Task: estimate the r2SCAN result for Cu4In4SeS7 in Imm2, no. 44.
Answer: average distance between Se and its 4 nearest neighbours 2.509 Å

Task: estimate the PBEsol result for CdHgZn2Se4 in Pm, no. 6.
Answer: average distance between Se and its 4 nearest neighbours 2.549 Å

Task: estimate the rVV10 result for HfSe3 in P21/m, no. 11.
Answer: average distance between Se and its 4 nearest neighbours 2.780 Å

Task: estimate the r2SCAN result for Cd4HgS2Te2Se in Cm, no. 8.
Answer: average distance between Se and its 4 nearest neighbours 2.671 Å and average distance between Te and its 4 nearest neighbours 2.814 Å

Q: What does PBEsol give for Li2AlGaSe4 in Pc, no. 7?
A: The average distance between Se and its 4 nearest neighbours is 2.476 Å.

Task: estimate the HSE06 result for MgZn5STe4Se in Pm, no. 6.
Answer: average distance between Se and its 4 nearest neighbours 2.517 Å and average distance between Te and its 4 nearest neighbours 2.662 Å

Task: estimate the r2SCAN result for Sc5GeSe3S2 in Cm, no. 8.
Answer: average distance between Se and its 4 nearest neighbours 2.694 Å and average distance between S and its 4 nearest neighbours 2.650 Å

Task: estimate the r2SCAN result for Fe4Te3SeS4 in Cm, no. 8.
Answer: average distance between Se and its 4 nearest neighbours 2.454 Å and average distance between Te and its 4 nearest neighbours 2.533 Å